The (11-20) surface of SnGeTe2 in R3m (10.7 Å film) was studied in PBE, where its ionization potential (IP) equals 4.27 eV.
A sheet of SnSSe in P3m1 (5 layers) was studied in optB88-vdW (remark: doubtful), where its ionization potential (IP) equals 6.51 eV.